DFT results

SnYO2N in P63cm by r2SCAN -> shear modulus 84.1 GPa, tensile modulus 217 GPa, Poisson coefficient 0.29, theoretical density 6.14 g/cm^3, bulk modulus of elasticity 171 GPa, A^U 0.09
TaRbSBr4 in C2 by r²SCAN+rVV10 -> shear modulus 8.5 GPa, tensile modulus 21.5 GPa, Poisson coefficient 0.26, theoretical density 4.81 g/cm^3, bulk modulus of elasticity 14.5 GPa, A^U 2.5
Y4PtTe2Se in P2/m by r²SCAN+rVV10 -> shear modulus 36.0 GPa, tensile modulus 91.5 GPa, Poisson coefficient 0.27, theoretical density 6.83 g/cm^3, bulk modulus of elasticity 66.5 GPa, A^U 0.89
Ca2AgAl2 intermetallic in C2/m by r2SCAN -> shear modulus 21.7 GPa, tensile modulus 56.5 GPa, Poisson coefficient 0.30, theoretical density 3.25 g/cm^3, bulk modulus of elasticity 48.1 GPa, A^U 0.35
Ba2FeSbSe5 in Pnma by r²SCAN+rVV10 -> shear modulus 17.3 GPa, tensile modulus 43.7 GPa, Poisson coefficient 0.26, theoretical density 5.30 g/cm^3, bulk modulus of elasticity 30.5 GPa, A^U 0.74
V5Ru2 in C2/m by r2SCAN -> shear modulus 108 GPa, tensile modulus 282 GPa, Poisson coefficient 0.31, theoretical density 8.23 g/cm^3, bulk modulus of elasticity 245 GPa, A^U 0.26
Ni(NO3)2 in R-3 by r²SCAN+U -> shear modulus 23.5 GPa, tensile modulus 61.2 GPa, Poisson coefficient 0.30, theoretical density 3.08 g/cm^3, bulk modulus of elasticity 50.8 GPa, A^U 0.74
Pd4Cu3Zn2 in P-3m1 by r2SCAN -> shear modulus 41.9 GPa, tensile modulus 116 GPa, Poisson coefficient 0.38, theoretical density 10.3 g/cm^3, bulk modulus of elasticity 164 GPa, A^U 6.7
Cs2TlAlF6 (cesium thallium aluminum fluoride) in Fm-3m by r2SCAN -> shear modulus 17.5 GPa, tensile modulus 46.2 GPa, Poisson coefficient 0.32, theoretical density 5.49 g/cm^3, bulk modulus of elasticity 43.2 GPa, A^U 0.37
CaAl2S4 (calcium thioaluminate) in Fddd by r2SCAN -> shear modulus 26.9 GPa, tensile modulus 67.9 GPa, Poisson coefficient 0.26, theoretical density 2.41 g/cm^3, bulk modulus of elasticity 46.3 GPa, A^U 0.92
Mg5TiIr6 intermetallic in Immm by r2SCAN -> shear modulus 89.2 GPa, tensile modulus 228 GPa, Poisson coefficient 0.28, theoretical density 12.5 g/cm^3, bulk modulus of elasticity 171 GPa, A^U 0.25
InSrAsO in P63mc by r2SCAN -> shear modulus 31.2 GPa, tensile modulus 79.2 GPa, Poisson coefficient 0.27, theoretical density 5.25 g/cm^3, bulk modulus of elasticity 56.1 GPa, A^U 0.14
Sc3TiCo4 intermetallic in P4/mmm by r2SCAN -> shear modulus 72.4 GPa, tensile modulus 179 GPa, Poisson coefficient 0.24, theoretical density 5.83 g/cm^3, bulk modulus of elasticity 114 GPa, A^U 0.03
YNi2Ga2B in P4/mmm by r2SCAN -> shear modulus 78.2 GPa, tensile modulus 197 GPa, Poisson coefficient 0.26, theoretical density 7.00 g/cm^3, bulk modulus of elasticity 137 GPa, A^U 0.35
V3MnPd12 intermetallic in P4/mmm by r2SCAN -> shear modulus 73.7 GPa, tensile modulus 194 GPa, Poisson coefficient 0.32, theoretical density 10.5 g/cm^3, bulk modulus of elasticity 176 GPa, A^U 0.90
SrPO3F in P21/c by r2SCAN -> shear modulus 32.9 GPa, tensile modulus 83.2 GPa, Poisson coefficient 0.26, theoretical density 3.77 g/cm^3, bulk modulus of elasticity 55.9 GPa, A^U 0.89